DFT results

Crystal, Case, Theory, Remark, Result
a parallel bilayer of CdI2-type ZnBr2 on PtSe2 midway between AbC AbC and AbC BcA stacking, "sites lettered from the bottom, anions in capitals, strained to a common lattice", rev-vdW-DF2, not checked against measurements, electrostatic potential of the top vacuum region relative to the bottom one 178.2 mV
a bilayer of HfSSe (Se-Hf-S from the bottom) on HfS2 in AbC CbA stacking, "sites lettered from the bottom, anions in capitals, strained to a common lattice", optB86b-vdW, not checked against measurements, electrostatic potential of the top vacuum region relative to the bottom one 38.2 mV
ZrSSe (Se-Zr-S from the bottom) on SnSe₂ bilayer in AbC BcA stacking, "sites labeled bottom to top, uppercase for anions and lowercase for cations, strained to the same lattice parameter", rev-vdW-DF2, not checked against measurements, electrostatic potential of the top vacuum region relative to the bottom one 129.3 mV; interlayer shear frequency ωS in the rigid-layer model 12.9 1/cm; LB mode frequency (rigid-layer approximation) 30.7 1/cm
a 6-layer stack of MoS2 in AbA BcB CaC BcB CaC AbA stacking, "sites lettered from the bottom, anions in capitals", HSE06-D3(BJ) on r2SCAN+rVV10 geometries, not checked against measurements, electrostatic potential of the top vacuum region relative to the bottom one -152.7 mV; out-of-plane polarization P_2D (positive upward) -1.352 pC/m
"Ga₂SSe (GaSe structure) bilayer, AbbA BccB, layers ordered Se-Ga-Ga-S then S-Ga-Ga-Se going up", "sites labeled bottom to top, uppercase for anions and lowercase for cations", HSE06-D3(BJ) on r2SCAN+rVV10 geometries, not checked against measurements, electrostatic potential of the top vacuum region relative to the bottom one 0.4 mV
"bilayer with PtS₂ below and PtSSe above, AbC AcB stacking, PtSSe layered S-Pt-Se from the bottom", "sites labeled bottom to top, uppercase for anions and lowercase for cations, strained to the same lattice parameter", optB86b-vdW, not checked against measurements, electrostatic potential of the top vacuum region relative to the bottom one 797.3 mV; interlayer shear frequency ωS in the rigid-layer model 20.0 1/cm; LB mode frequency (rigid-layer approximation) 30.0 1/cm
bilayer of H-WSTe (S-W-Te from the bottom) in AbA AbA stacking, "sites labeled bottom to top, uppercase for anions and lowercase for cations", rev-vdW-DF2, "not checked against measurements; rough, as the gap is nearly or fully closed", electrostatic potential of the top vacuum region relative to the bottom one 2627.3 mV
bilayer of GaSe-type In2SeTe (Se-In-In-Te from the bottom) in AbbA AccA stacking, "sites labeled bottom to top, uppercase for anions and lowercase for cations", optB86b-vdW, not checked against measurements, electrostatic potential of the top vacuum region relative to the bottom one 595.2 mV
bilayer of GaSe-type Ga2SeTe (Se-Ga-Ga-Te from the bottom) on ZrSe2 in AbC CaaC stacking, "sites labeled bottom to top, uppercase for anions and lowercase for cations, strained to the same lattice parameter", HSE06-D3(BJ) on r2SCAN+rVV10 geometries, not checked against measurements, electrostatic potential of the top vacuum region relative to the bottom one 417.8 mV
3-layer stack of α-In2Se3-type Ga2Se3 (fourfold side down) in AbBcA BaAcB AbBcA stacking, "sites labeled bottom to top, uppercase for anions and lowercase for cations", optB86b-vdW, "not checked against measurements; rough, as the gap is nearly or fully closed", electrostatic potential of the top vacuum region relative to the bottom one -2141.6 mV; out-of-plane polarization P_2D (positive upward) -18.962 pC/m
a bilayer of WSiGeN4 (N-Si-N-W-N-Ge-N from the bottom) on MoSi2N4 in AbBcBbA CaAbAaC stacking, "sites lettered from the bottom, anions in capitals, strained to a common lattice", HSE06-D3(BJ) on r2SCAN+rVV10 geometries, not checked against measurements, electrostatic potential of the top vacuum region relative to the bottom one -705.6 mV
"monolayer HfSSe on monolayer ZrS₂, Se-Hf-S from the bottom, in AbC CbA stacking", "sites labeled bottom to top, uppercase for anions and lowercase for cations, strained to the same lattice parameter", optB86b-vdW, not checked against measurements, electrostatic potential of the top vacuum region relative to the bottom one 101.5 mV
AP-stacked MgCl₂-on-PtSe₂ bilayer at 50% of the way from AbC AcB to AbC BaC stacking, "sites labeled bottom to top, uppercase for anions and lowercase for cations, strained to the same lattice parameter", HSE06-D3(BJ) on r2SCAN+rVV10 geometries, not checked against measurements, electrostatic potential of the top vacuum region relative to the bottom one 123.8 mV
HfSe₂ with a parallel MgBr₂ layer on top in AbC CaB stacking, "sites labeled bottom to top, uppercase for anions and lowercase for cations, strained to the same lattice parameter", HSE06-D3(BJ) on r2SCAN+rVV10 geometries, not checked against measurements, electrostatic potential of the top vacuum region relative to the bottom one 68.5 mV